Calculated properties

hexagonal Fr3IO (#194), (10-10) surface plane, d_slab = 21.1 Å by TM (remark: doubtful: it includes the strain energy of another functional's geometry) → specific surface energy 0.12 J/m^2
orthorhombic In2Nb3Rh4V (#38) by HSE06 (remark: doubtful: the average over energy may be far from the value at the Fermi level itself, and can even change the other way) → density of states N(E) averaged over approximately EF ± 0.4 eV 0.454 states/eV per atom